First-principles data

Task: estimate the rigid-ion Morse (force field) result for strontium orthogermanate in P21/m, #11.
Answer: energy relative to the P21/c structure 83.14 meV/atom

Q: What does DFT-PBEsol give for anatase-type ZrO2 in I41/amd?
A: The energy relative to the P21/c structure is 52.02 meV/atom.